Simulation summary

Q: What does vdW-DF2 give for Cr2TaNbF12 [I4/mmm] (remark: doubtful: it includes the strain energy of another functional's geometry)?
A: The ΔE_mix vs. P4/mmm CrTaF6 and P4/mmm CrNbF6 is -12.18 meV/atom.